Relaxed structures from a DFT study of the etch step (*Ge)SiH3 + HF(g) + H2O(g) → *GeH + H2O(g) + SiH3F(g) (HF breaking the last Si-Ge back bond, with H2O as the proton's relay) on Ge(111), with one H on each top Ge atom

They can include metastable forms, forms that only their symmetry keeps from distorting, and reference structures, such as a clean host or a free molecule. Many lattices were held, and may come from another functional. Learned potentials proposed many of the starting structures, and made any amorphous part.

A slab (1 F, 54 Ge, 23 H, 1 O and 1 Si atoms), relaxed in r2SCAN+rVV10 with the first 27 atoms held:
80
Lattice="11.9997 0 0 -5.9999 10.3921 0 0 0 27.5" pbc="T T F"
H 0 0 6
H 4 0 6
H 8 0 6
H -2 3.464 6
H 2 3.464 6
H 6 3.464 6
H -4 6.928 6
H 0 6.928 6
H 4 6.928 6
Ge 0 0 7.541
Ge 4 0 7.541
Ge 8 0 7.541
Ge -2 3.464 7.541
Ge 2 3.464 7.541
Ge 6 3.464 7.541
Ge -4 6.928 7.541
Ge 0 6.928 7.541
Ge 4 6.928 7.541
Ge 0 2.309 8.358
Ge 4 2.309 8.358
Ge 8 2.309 8.358
Ge -2 5.773 8.358
Ge 2 5.773 8.358
Ge 6 5.773 8.358
Ge -4 9.237 8.358
Ge 0 9.237 8.358
Ge 4 9.237 8.358
Ge -0.003 2.305 10.795
Ge 4.001 2.317 10.799
Ge 8.005 2.306 10.796
Ge -2.001 5.773 10.788
Ge 2.008 5.768 10.8
Ge 5.992 5.768 10.8
Ge -4.002 9.235 10.792
Ge 0.004 9.234 10.793
Ge 4.001 9.237 10.796
Ge 10.003 1.15 11.63
Ge 2.004 1.153 11.603
Ge 6.001 1.152 11.602
Ge 0 4.617 11.599
Ge 8.001 4.617 11.605
Ge -1.998 8.081 11.602
Ge 2.004 8.078 11.613
Ge 6.001 8.079 11.614
Ge 4.001 4.617 11.658
Ge 1.997 1.155 14.044
Ge 6.019 1.155 14.041
Ge -0.006 4.616 14.036
Ge 8.002 4.614 14.045
Ge -1.993 8.064 14.043
Ge 10.004 1.149 14.079
Ge 4.008 4.618 14.123
Ge 2.026 8.064 14.056
Ge 5.991 8.069 14.058
Ge -1.998 3.465 14.843
Ge 1.98 3.461 14.837
Ge -3.997 6.922 14.838
Ge 0.015 6.92 14.832
Ge -5.987 10.381 14.844
Ge -1.989 10.384 14.793
Ge 2.002 10.374 14.844
Ge 6.024 3.451 14.86
Ge 4.01 6.925 14.925
H 0.052 0.008 16.397
H 1.879 3.44 16.381
H 6.105 3.408 16.401
H -1.988 3.48 16.393
H -3.978 6.916 16.387
H -0.003 6.909 16.382
H -1.977 10.342 16.359
H 1.978 10.389 16.394
Si 4.006 7.245 17.285
H 4.019 8.723 17.458
H 3.612 1.227 17.561
F 4.053 4.24 17.68
H 3.786 3.343 17.894
H 2.769 6.709 17.896
H 5.224 6.682 17.908
H 2.358 1.806 18.226
O 3.32 1.866 18.231

A slab (1 F, 54 Ge, 23 H, 1 O and 1 Si atoms), relaxed in r2SCAN+rVV10 with the first 27 atoms held:
80
Lattice="11.9997 0 0 -5.9999 10.3921 0 0 0 27.5" pbc="T T F"
H 0 0 6
H 4 0 6
H 8 0 6
H -2 3.464 6
H 2 3.464 6
H 6 3.464 6
H -4 6.928 6
H 0 6.928 6
H 4 6.928 6
Ge 0 0 7.541
Ge 4 0 7.541
Ge 8 0 7.541
Ge -2 3.464 7.541
Ge 2 3.464 7.541
Ge 6 3.464 7.541
Ge -4 6.928 7.541
Ge 0 6.928 7.541
Ge 4 6.928 7.541
Ge 0 2.309 8.358
Ge 4 2.309 8.358
Ge 8 2.309 8.358
Ge -2 5.773 8.358
Ge 2 5.773 8.358
Ge 6 5.773 8.358
Ge -4 9.237 8.358
Ge 0 9.237 8.358
Ge 4 9.237 8.358
Ge -0.005 2.305 10.796
Ge 4.001 2.311 10.791
Ge 8.006 2.306 10.797
Ge -2.002 5.776 10.792
Ge 1.997 5.788 10.793
Ge 6 5.786 10.791
Ge -4.011 9.228 10.798
Ge 0.013 9.229 10.802
Ge 3.999 9.226 10.801
Ge 10.002 1.144 11.625
Ge 2.003 1.15 11.597
Ge 6.002 1.152 11.605
Ge 0.001 4.618 11.603
Ge 3.999 4.626 11.583
Ge 7.998 4.619 11.606
Ge -1.998 8.087 11.608
Ge 5.993 8.08 11.649
Ge 2.01 8.081 11.663
Ge 1.998 1.127 14.039
Ge -0.021 4.639 14.049
Ge 4.003 4.765 14.015
Ge 6.021 1.129 14.051
Ge 10.007 1.144 14.072
Ge 8.027 4.646 14.054
Ge 2.117 8.012 14.118
Ge 5.9 8.019 14.098
Ge -1.994 8.071 14.051
Ge 2.029 3.478 14.702
Ge 5.981 3.483 14.71
Ge 10.003 3.454 14.848
Ge 0.029 6.947 14.835
Ge 7.979 6.957 14.835
Ge -1.991 10.385 14.825
Ge 2.016 10.353 14.844
Ge 6.005 10.353 14.833
Ge 4.021 6.899 15.268
H 2.011 3.482 16.311
H 5.985 3.518 16.317
H 0.041 0.019 16.386
H 4.007 0.004 16.38
H 7.998 0.04 16.399
H -1.993 3.476 16.4
H -3.986 6.921 16.389
H -0.037 6.889 16.387
H 3.17 3.912 16.976
H 4.813 3.968 16.98
O 3.984 4.168 17.544
H 1.914 7.936 17.582
H 3.934 5.149 17.732
H 4.177 8.872 17.819
Si 3.128 8.024 18.408
F 3.7 6.509 18.658
H 2.802 8.463 19.783

A slab (1 F, 54 Ge, 23 H, 1 O and 1 Si atoms), relaxed in r2SCAN+rVV10 with the first 27 atoms held:
80
Lattice="11.9997 0 0 -5.9999 10.3921 0 0 0 27.5" pbc="T T F"
H 0 0 6
H 4 0 6
H 8 0 6
H -2 3.464 6
H 2 3.464 6
H 6 3.464 6
H -4 6.928 6
H 0 6.928 6
H 4 6.928 6
Ge 0 0 7.541
Ge 4 0 7.541
Ge 8 0 7.541
Ge -2 3.464 7.541
Ge 2 3.464 7.541
Ge 6 3.464 7.541
Ge -4 6.928 7.541
Ge 0 6.928 7.541
Ge 4 6.928 7.541
Ge 0 2.309 8.358
Ge 4 2.309 8.358
Ge 8 2.309 8.358
Ge -2 5.773 8.358
Ge 2 5.773 8.358
Ge 6 5.773 8.358
Ge -4 9.237 8.358
Ge 0 9.237 8.358
Ge 4 9.237 8.358
Ge 0 2.307 10.794
Ge 4.004 2.308 10.793
Ge 8.007 2.307 10.795
Ge -1.998 5.774 10.793
Ge 2.003 5.781 10.791
Ge 6.004 5.784 10.792
Ge -4.008 9.225 10.8
Ge 0.016 9.223 10.802
Ge 4.004 9.225 10.799
Ge 2.005 1.147 11.598
Ge 6.006 1.147 11.601
Ge 10.005 1.145 11.611
Ge 0.005 4.618 11.603
Ge 4.005 4.621 11.587
Ge 8.002 4.618 11.606
Ge -1.996 8.083 11.61
Ge 2.015 8.075 11.654
Ge 5.996 8.078 11.655
Ge 2.001 1.122 14.042
Ge 6.021 1.124 14.047
Ge -0.018 4.639 14.048
Ge 4.002 4.766 14.02
Ge 10.01 1.144 14.055
Ge 8.023 4.643 14.053
Ge 2.119 8.009 14.109
Ge 5.898 8.02 14.108
Ge -1.996 8.068 14.053
Ge 2.03 3.475 14.704
Ge 5.977 3.477 14.712
Ge 10.003 3.451 14.839
Ge 0.033 6.949 14.832
Ge 7.978 6.954 14.839
Ge -1.988 10.38 14.83
Ge 2.022 10.351 14.831
Ge 6.002 10.356 14.834
Ge 4.015 6.9 15.279
H 2.018 3.495 16.313
H 5.989 3.506 16.321
H 0.021 0.025 16.387
H 8.019 0.027 16.387
H -1.987 3.468 16.392
H -3.98 6.908 16.393
H -0.012 6.896 16.386
H -1.988 10.389 16.385
H 3.176 3.906 16.985
H 4.822 3.938 16.992
O 3.994 4.127 17.561
H 2.06 7.947 17.665
H 3.967 5.098 17.8
H 4.383 8.772 17.848
Si 3.299 7.986 18.458
F 3.811 6.446 18.703
H 3.026 8.453 19.836

A slab (1 F, 54 Ge, 23 H, 1 O and 1 Si atoms), relaxed in r2SCAN+rVV10 with the first 27 atoms held:
80
Lattice="11.9997 0 0 -5.9999 10.3921 0 0 0 27.5" pbc="T T F"
H 0 0 6
H 4 0 6
H 8 0 6
H -2 3.464 6
H 2 3.464 6
H 6 3.464 6
H -4 6.928 6
H 0 6.928 6
H 4 6.928 6
Ge 0 0 7.541
Ge 4 0 7.541
Ge 8 0 7.541
Ge -2 3.464 7.541
Ge 2 3.464 7.541
Ge 6 3.464 7.541
Ge -4 6.928 7.541
Ge 0 6.928 7.541
Ge 4 6.928 7.541
Ge 0 2.309 8.358
Ge 4 2.309 8.358
Ge 8 2.309 8.358
Ge -2 5.773 8.358
Ge 2 5.773 8.358
Ge 6 5.773 8.358
Ge -4 9.237 8.358
Ge 0 9.237 8.358
Ge 4 9.237 8.358
Ge 0 2.31 10.791
Ge 4.001 2.316 10.793
Ge 8.001 2.311 10.793
Ge -2 5.775 10.792
Ge 2.008 5.777 10.801
Ge 5.997 5.772 10.797
Ge -3.998 9.238 10.791
Ge 0.007 9.235 10.797
Ge 3.998 9.235 10.799
Ge 2.003 1.155 11.602
Ge 6.001 1.155 11.603
Ge 10.002 1.154 11.609
Ge 0.004 4.62 11.601
Ge 4.003 4.617 11.636
Ge 8.002 4.62 11.61
Ge -1.997 8.084 11.606
Ge 2.004 8.083 11.642
Ge 6.004 8.083 11.611
Ge 2.005 1.153 14.042
Ge 5.999 1.167 14.041
Ge 0.001 4.618 14.039
Ge -1.999 8.086 14.046
Ge 10.008 1.159 14.053
Ge 4.012 4.616 14.086
Ge 8 4.62 14.052
Ge 2.008 8.082 14.096
Ge 6.009 8.086 14.052
Ge 0.009 0.002 14.839
Ge 4.008 0.003 14.831
Ge 7.998 0.019 14.833
Ge -1.996 3.469 14.832
Ge 1.997 3.461 14.829
Ge -3.992 6.928 14.842
Ge -0.008 6.921 14.838
Ge 4.023 6.926 14.848
Ge 6.014 3.462 14.864
H 0.03 0.012 16.389
H 4.011 0.004 16.382
H 7.979 0.079 16.388
H 1.939 3.423 16.381
H 6.038 3.438 16.408
H -1.983 3.47 16.383
H -3.983 6.931 16.391
H -0.043 6.887 16.387
H 4.076 6.909 16.385
H 1.888 8.068 17.429
H 4.009 9.26 17.685
H 3.168 4.262 17.916
O 4.041 4.666 17.962
Si 2.889 8.593 18.378
H 3.909 5.472 18.476
F 3.491 7.33 19.181
H 2.261 9.492 19.368

A slab (1 F, 54 Ge, 23 H, 1 O and 1 Si atoms), relaxed in r2SCAN+rVV10 with the first 27 atoms held:
80
Lattice="11.9997 0 0 -5.9999 10.3921 0 0 0 27.5" pbc="T T F"
H 0 0 6
H 4 0 6
H 8 0 6
H -2 3.464 6
H 2 3.464 6
H 6 3.464 6
H -4 6.928 6
H 0 6.928 6
H 4 6.928 6
Ge 0 0 7.541
Ge 4 0 7.541
Ge 8 0 7.541
Ge -2 3.464 7.541
Ge 2 3.464 7.541
Ge 6 3.464 7.541
Ge -4 6.928 7.541
Ge 0 6.928 7.541
Ge 4 6.928 7.541
Ge 0 2.309 8.358
Ge 4 2.309 8.358
Ge 8 2.309 8.358
Ge -2 5.773 8.358
Ge 2 5.773 8.358
Ge 6 5.773 8.358
Ge -4 9.237 8.358
Ge 0 9.237 8.358
Ge 4 9.237 8.358
Ge 0 2.31 10.792
Ge 4 2.317 10.793
Ge 8 2.31 10.793
Ge -2.001 5.774 10.792
Ge 2.007 5.777 10.801
Ge 5.996 5.772 10.798
Ge -3.999 9.236 10.791
Ge 0.007 9.235 10.796
Ge 4 9.233 10.8
Ge 2.003 1.154 11.6
Ge 5.999 1.155 11.602
Ge 10.001 1.153 11.609
Ge 0.003 4.62 11.6
Ge 4.001 4.618 11.639
Ge 8.001 4.619 11.608
Ge -1.996 8.083 11.605
Ge 2.003 8.082 11.64
Ge 6.005 8.082 11.618
Ge 2.005 1.148 14.04
Ge 5.999 1.161 14.041
Ge 0 4.618 14.039
Ge 7.999 4.614 14.05
Ge -1.999 8.083 14.046
Ge 10.007 1.155 14.052
Ge 4.013 4.61 14.092
Ge 2.008 8.08 14.093
Ge 6.011 8.08 14.061
Ge 0.01 0 14.84
Ge 7.999 0.014 14.834
Ge -1.996 3.465 14.831
Ge 1.993 3.455 14.825
Ge -3.989 6.921 14.845
Ge -0.006 6.919 14.839
Ge 4.02 6.922 14.849
Ge -1.992 10.391 14.832
Ge 6.016 3.454 14.865
H 0.032 0.016 16.389
H 4.007 0 16.383
H 7.982 0.071 16.388
H 1.926 3.41 16.377
H 6.049 3.43 16.408
H -1.982 3.464 16.382
H -3.978 6.922 16.394
H -0.035 6.887 16.389
H 4.061 6.906 16.388
H 1.899 8.09 17.551
H 4.048 9.248 17.697
H 3.175 4.221 17.805
O 4.063 4.573 17.923
H 3.937 5.389 18.423
Si 2.981 8.552 18.443
F 3.628 7.246 19.134
H 2.45 9.402 19.528

A slab (1 F, 54 Ge, 23 H, 1 O and 1 Si atoms), relaxed in r2SCAN+rVV10 with the first 27 atoms held:
80
Lattice="11.9997 0 0 -5.9999 10.3921 0 0 0 27.5" pbc="T T F"
H 0 0 6
H 4 0 6
H 8 0 6
H -2 3.464 6
H 2 3.464 6
H 6 3.464 6
H -4 6.928 6
H 0 6.928 6
H 4 6.928 6
Ge 0 0 7.541
Ge 4 0 7.541
Ge 8 0 7.541
Ge -2 3.464 7.541
Ge 2 3.464 7.541
Ge 6 3.464 7.541
Ge -4 6.928 7.541
Ge 0 6.928 7.541
Ge 4 6.928 7.541
Ge 0 2.309 8.358
Ge 4 2.309 8.358
Ge 8 2.309 8.358
Ge -2 5.773 8.358
Ge 2 5.773 8.358
Ge 6 5.773 8.358
Ge -4 9.237 8.358
Ge 0 9.237 8.358
Ge 4 9.237 8.358
Ge -0.001 2.304 10.783
Ge 4.006 2.31 10.797
Ge 7.996 2.304 10.795
Ge -1.999 5.776 10.794
Ge 2.001 5.778 10.796
Ge 6 5.771 10.794
Ge -3.996 9.233 10.795
Ge 0.005 9.241 10.802
Ge 3.995 9.231 10.797
Ge 2.001 1.153 11.595
Ge 6 1.154 11.638
Ge 10.002 1.151 11.601
Ge 0.002 4.611 11.591
Ge 4.001 4.62 11.615
Ge 8.003 4.615 11.606
Ge -1.992 8.085 11.624
Ge 1.998 8.082 11.638
Ge 6.002 8.08 11.611
Ge 9.997 1.15 14.037
Ge 2.001 1.156 14.03
Ge 0 4.613 14.023
Ge 8.003 4.605 14.049
Ge 6.012 1.153 14.089
Ge 4.002 4.625 14.058
Ge -1.986 8.087 14.077
Ge 2.004 8.085 14.089
Ge 5.987 8.082 14.056
Ge 0.005 0.006 14.826
Ge 3.993 0.016 14.842
Ge -1.988 3.456 14.824
Ge 1.997 3.462 14.823
Ge 0.009 6.901 14.847
Ge 8 6.92 14.816
Ge 8.017 0.004 14.873
Ge 6 3.468 14.857
Ge 4.001 6.924 14.884
H 0.017 0.011 16.379
H 3.927 0.068 16.389
H 8.096 0.057 16.411
H 1.984 3.448 16.374
H -1.978 3.462 16.375
H 6.012 3.484 16.407
H -0.005 6.791 16.39
H 7.994 6.895 16.379
Si 3.984 6.951 17.262
F 0.155 9.184 17.382
H -2.416 7.49 17.493
H 3.836 8.349 17.736
H -0.663 8.775 17.666
H 2.853 6.133 17.763
H 5.259 6.392 17.779
H -2.736 8.876 18.047
O -2.085 8.166 18.1

A slab (1 F, 54 Ge, 23 H, 1 O and 1 Si atoms), relaxed in r2SCAN+rVV10 with the first 27 atoms held:
80
Lattice="11.9997 0 0 -5.9999 10.3921 0 0 0 27.5" pbc="T T F"
H 0 0 6
H 4 0 6
H 8 0 6
H -2 3.464 6
H 2 3.464 6
H 6 3.464 6
H -4 6.928 6
H 0 6.928 6
H 4 6.928 6
Ge 0 0 7.541
Ge 4 0 7.541
Ge 8 0 7.541
Ge -2 3.464 7.541
Ge 2 3.464 7.541
Ge 6 3.464 7.541
Ge -4 6.928 7.541
Ge 0 6.928 7.541
Ge 4 6.928 7.541
Ge 0 2.309 8.358
Ge 4 2.309 8.358
Ge 8 2.309 8.358
Ge -2 5.773 8.358
Ge 2 5.773 8.358
Ge 6 5.773 8.358
Ge -4 9.237 8.358
Ge 0 9.237 8.358
Ge 4 9.237 8.358
Ge 0.001 2.31 10.795
Ge 4 2.31 10.796
Ge 8.002 2.306 10.795
Ge -1.999 5.772 10.793
Ge 2 5.776 10.795
Ge 5.999 5.774 10.796
Ge -3.999 9.238 10.794
Ge 0 9.234 10.794
Ge 4.002 9.238 10.795
Ge 2.002 1.154 11.613
Ge 6 1.152 11.611
Ge 10.004 1.153 11.618
Ge 0.002 4.618 11.613
Ge 4 4.618 11.615
Ge 8.002 4.616 11.606
Ge -2 8.08 11.612
Ge 2.003 8.083 11.615
Ge 6.003 8.083 11.612
Ge 8.019 4.625 14.05
Ge 6 1.142 14.058
Ge 10.005 1.15 14.063
Ge 2.001 1.152 14.055
Ge 0.001 4.618 14.056
Ge 3.987 4.629 14.061
Ge -1.997 8.081 14.056
Ge 2.007 8.072 14.059
Ge 5.991 8.076 14.054
Ge 1.995 3.458 14.849
Ge 6.009 3.468 14.8
Ge -4.001 6.931 14.843
Ge 0.003 6.924 14.85
Ge -5.993 10.385 14.847
Ge -2.002 10.388 14.85
Ge 2.006 10.383 14.847
Ge -1.993 3.458 14.851
Ge 4.003 6.926 14.889
H 0.018 0.005 16.396
H -1.996 3.462 16.4
H 1.984 3.463 16.394
H 6.06 3.478 16.365
H -0.001 6.92 16.398
H 7.999 6.92 16.394
H -1.995 10.38 16.399
H 2.005 10.384 16.399
Si 4.028 6.969 17.274
H 4.761 2.899 17.455
H 4.748 8.197 17.701
H 4.761 5.782 17.781
H 2.644 6.991 17.798
O 4.163 2.563 18.142
H 3.04 3.659 18.552
F 2.39 4.315 18.782
H 4.737 2.324 18.878

A slab (1 F, 54 Ge, 23 H, 1 O and 1 Si atoms), relaxed in r2SCAN+rVV10 with the first 27 atoms held:
80
Lattice="11.9997 0 0 -5.9999 10.3921 0 0 0 27.5" pbc="T T F"
H 0 0 6
H 4 0 6
H 8 0 6
H -2 3.464 6
H 2 3.464 6
H 6 3.464 6
H -4 6.928 6
H 0 6.928 6
H 4 6.928 6
Ge 0 0 7.541
Ge 4 0 7.541
Ge 8 0 7.541
Ge -2 3.464 7.541
Ge 2 3.464 7.541
Ge 6 3.464 7.541
Ge -4 6.928 7.541
Ge 0 6.928 7.541
Ge 4 6.928 7.541
Ge 0 2.309 8.358
Ge 4 2.309 8.358
Ge 8 2.309 8.358
Ge -2 5.773 8.358
Ge 2 5.773 8.358
Ge 6 5.773 8.358
Ge -4 9.237 8.358
Ge 0 9.237 8.358
Ge 4 9.237 8.358
Ge -0.002 2.312 10.795
Ge 4.001 2.313 10.795
Ge 7.995 2.306 10.794
Ge -2 5.771 10.795
Ge 2.001 5.775 10.796
Ge 5.997 5.773 10.795
Ge -3.999 9.241 10.794
Ge 0 9.237 10.795
Ge 3.999 9.236 10.795
Ge 2.002 1.157 11.61
Ge 5.997 1.152 11.619
Ge 9.998 1.153 11.611
Ge 0.002 4.619 11.616
Ge 4 4.619 11.619
Ge 7.998 4.615 11.607
Ge -2 8.082 11.607
Ge 2.001 8.082 11.616
Ge 6.004 8.084 11.611
Ge -1.99 8.084 14.049
Ge 2.007 1.157 14.052
Ge 6 1.153 14.065
Ge 9.99 1.155 14.055
Ge 0 4.616 14.059
Ge 3.999 4.625 14.063
Ge 7.997 4.603 14.05
Ge 2.01 8.076 14.059
Ge 5.98 8.068 14.055
Ge -1.998 3.462 14.847
Ge 2.002 3.463 14.849
Ge -3.994 6.92 14.808
Ge 0.007 6.926 14.843
Ge -6 10.391 14.816
Ge 5.996 3.462 14.854
Ge 3.992 6.92 14.895
Ge -2 10.388 14.851
Ge 1.999 10.384 14.853
H -0.01 0.037 16.375
H 2.002 3.452 16.399
H 6.012 3.459 16.403
H 9.999 3.459 16.396
H -3.962 6.88 16.367
H 0 6.928 16.393
H -2.009 10.376 16.4
H 2.007 10.389 16.402
Si 4.185 6.988 17.267
H 5.428 6.254 17.595
H 4.286 8.417 17.645
H -4.298 8.149 17.704
H -5.109 9.446 17.768
H 3.012 6.356 17.914
O -4.641 8.808 18.324
H 6.332 8.106 19.389
F 5.695 7.671 19.944

A slab (1 F, 54 Ge, 23 H, 1 O and 1 Si atoms), relaxed in r2SCAN+rVV10 with the first 27 atoms held:
80
Lattice="11.9997 0 0 -5.9999 10.3921 0 0 0 27.5" pbc="T T F"
H 0 0 6
H 4 0 6
H 8 0 6
H -2 3.464 6
H 2 3.464 6
H 6 3.464 6
H -4 6.928 6
H 0 6.928 6
H 4 6.928 6
Ge 0 0 7.541
Ge 4 0 7.541
Ge 8 0 7.541
Ge -2 3.464 7.541
Ge 2 3.464 7.541
Ge 6 3.464 7.541
Ge -4 6.928 7.541
Ge 0 6.928 7.541
Ge 4 6.928 7.541
Ge 0 2.309 8.358
Ge 4 2.309 8.358
Ge 8 2.309 8.358
Ge -2 5.773 8.358
Ge 2 5.773 8.358
Ge 6 5.773 8.358
Ge -4 9.237 8.358
Ge 0 9.237 8.358
Ge 4 9.237 8.358
Ge -0.003 2.307 10.796
Ge 4 2.31 10.795
Ge 8.001 2.308 10.795
Ge -2.001 5.773 10.792
Ge 2.002 5.774 10.796
Ge 6 5.772 10.795
Ge -4.001 9.234 10.795
Ge 0.002 9.236 10.795
Ge 4.001 9.236 10.796
Ge 2.001 1.152 11.61
Ge 6 1.153 11.61
Ge 10 1.151 11.621
Ge 0 4.618 11.607
Ge 4.001 4.617 11.617
Ge 8.003 4.617 11.611
Ge -1.998 8.081 11.61
Ge 2.003 8.081 11.617
Ge 6.001 8.079 11.617
Ge -0.011 4.623 14.048
Ge 1.998 1.149 14.058
Ge 6.013 1.158 14.052
Ge 10 1.154 14.066
Ge 4.017 4.629 14.063
Ge 8.003 4.619 14.052
Ge -1.999 8.068 14.053
Ge 2.017 8.073 14.061
Ge 5.994 8.075 14.06
Ge 1.999 3.472 14.812
Ge 6.012 3.462 14.847
Ge 0.01 6.928 14.845
Ge -1.988 10.386 14.817
Ge 6.001 10.385 14.849
Ge -2 3.464 14.851
Ge 4.008 6.924 14.898
Ge 7.999 6.924 14.851
Ge 2.003 10.384 14.852
H 7.99 0.004 16.401
H -1.994 3.469 16.4
H 1.942 3.486 16.372
H 6.039 3.468 16.391
H -3.982 6.92 16.399
H 0.008 6.918 16.395
H -5.993 10.383 16.4
H -1.98 10.362 16.378
Si 4.037 6.948 17.282
H 3.092 2.655 17.521
H 4.107 1.51 17.615
H 3.49 8.255 17.729
H 3.177 5.856 17.797
H 5.43 6.798 17.757
O 3.78 2.284 18.092
H 4.862 3.413 18.47
F 5.475 4.125 18.642
